Within r2SCAN meta-GGA, Cs5Zr2Br2F11 (C2/m) (metal: Ca, role: anode) is found to have an average discharge voltage to a 0.05 V cutoff vs. Ca metal of 0.90 V, a specific capacity for calcium down to 0.05 V of 242 mAh/g and a volumetric change when discharged against calcium to a 0.05 V cut-off of 46 %.